First-principles data

According to DFT (r2SCAN), stannite Ag2ZnSnS4 has a volume of 22.9 A^3/atom.
At the PET-OMAD-S (machine-learned potential) level, ZrTaAg in P4/nmm shows a volume of 18.7 A^3/atom.
According to HSE06+BSE, Sc2BAlN4 in P3m1 has an electron–hole binding energy of the lowest direct excitonic state of 0.372 eV, an EX (lowest bright state) of 3.462 eV and a refractive index at 589 nm including excitonic effects of 2.570.
At the DFT (PBEsol) level, CsYIn2I2Br4 in P1 shows a transverse wave speed cT in a polycrystalline solid of 0.974 km/s and an elastic Debye temperature θD of 96.13 K.
At the DFT (PBEsol) level, TiTa2C2 in Immm shows an elastic Debye temperature θD of 471.8 K.
According to SevenNet-l3i5 (machine-learned potential), ZnNbF6 in P312 (at 10 GPa) (remark: without LO-TO splitting) has a maximum zone-center phonon frequency (no LO-TO splitting) of 626 cm⁻¹.
According to DFT (r2SCAN), SrAl2P2 in R-3m has a softest optical mode frequency at q = 0 (negative if unstable) of 122.0 cm⁻¹.
According to hybrid DFT (HSE06), SrLiO2 in P4/mmm has a density of electronic states g(E) within roughly 0.2 eV on either side of the Fermi level of 0.598 states/eV per atom and an average vF of 3.295 10⁵ m/s.